{"formula": "a free-standing (011) film of 8 cation layers cut from polar orthorhombic (Pca21) Hf0.5Zr0.5O2", "case": "polar axis c, Hf and Zr in alternate planes, at -1.5% biaxial strain, bare", "xc": "one-shot HSE06 on r2SCAN+rVV10 orbitals and geometries", "remark": "not checked against measurements; it may have no barrier to the lower form; only metastable; the k-mesh can miss a band edge", "ionisation energy (polarization's positive face) [eV]": 5.20, "ionisation energy (polarization's negative face) [eV]": 7.24, "electron affinity (polarization's positive face) [eV]": 1.40, "electron affinity (polarization's negative face) [eV]": 3.44, "theoretical band gap (counting any surface states) [eV]": 3.8}